{"compound": "C dangling bond with three Si neighbors and an added Br atom near the polar 4H-SiC/SiO2 interface", "system": "0.9 Å inside 4H-SiC from interface 2, SiO2/4H-SiC on the (000-1) C face", "method": "r2SCAN meta-GGA", "remark": "one site in one model; shallow levels aren't counted; a lower structure may be missing; its depth differs with its charge", "stable charge state q for all Fermi levels in the 4H-SiC gap [e]": 0.00}